compound & space group & theory & result \\
\hline
monoclinic PdTl₂I₂Br₄ & C2/m, No. 12 & r2SCAN+rVV10 & zz component of the Tl electric-field-gradient tensor in its principal axis system 5.06 ×10²¹ V/m²; Tl-site field-gradient asymmetry parameter 0.36; zz component of the I electric-field-gradient tensor in its principal axis system 70.3 ×10²¹ V/m²; I-site field-gradient asymmetry parameter 0.08; absolute value of the nuclear quadrupole coupling constant of iodine 1169 MHz; highest-frequency I NQR line 350 MHz \\
Y2MgGa9 & P4/mmm & r²SCAN & zz component of the Y electric-field-gradient tensor in its principal axis system 0.64 ×10²¹ V/m²; Y-site field-gradient asymmetry parameter 0.00; zz component of the Mg electric-field-gradient tensor in its principal axis system 0.06 ×10²¹ V/m²; Mg-site field-gradient asymmetry parameter 0.00; absolute value of the nuclear quadrupole coupling constant of magnesium 0.265 MHz; highest-frequency Mg NQR line 0.080 MHz \\
AgAu$_{12}$Al$_{6}$ & R$\bar{3}$, No. 148 & r²SCAN & zz component of the Ag electric-field-gradient tensor in its principal axis system 5.02 ×10²¹ V/m²; Ag-site field-gradient asymmetry parameter 0.00; zz component of the Al electric-field-gradient tensor in its principal axis system -2.42 ×10²¹ V/m²; Al-site field-gradient asymmetry parameter 0.93; absolute value of the nuclear quadrupole coupling constant of aluminum 8.60 MHz; highest-frequency Al NQR line 2.30 MHz \\
CuAuAl & C2/m & r²SCAN & zz component of the Cu electric-field-gradient tensor in its principal axis system -2.30 ×10²¹ V/m²; Cu-site field-gradient asymmetry parameter 0.57; absolute value of the nuclear quadrupole coupling constant of copper 12.2 MHz; highest-frequency Cu NQR line 6.44 MHz; zz component of the Al electric-field-gradient tensor in its principal axis system 1.80 ×10²¹ V/m²; Al-site field-gradient asymmetry parameter 0.40 \\